[r²SCAN+rVV10] CoCu2In2Ni3 [No. 69] (remark: doubtful: the cell and its end members may not have kept one structure): mixing enthalpy with respect to P4/mmm Ni2CuIn and P4/mmm Co2CuIn = 18.90 meV atom⁻¹
[r2SCAN meta-GGA] Co3NiCu2In2 [Fmmm] (remark: doubtful: the cell and its end members may not have kept one structure): mixing enthalpy with respect to P4/mmm Ni2CuIn and P4/mmm Co2CuIn = 26.15 meV atom⁻¹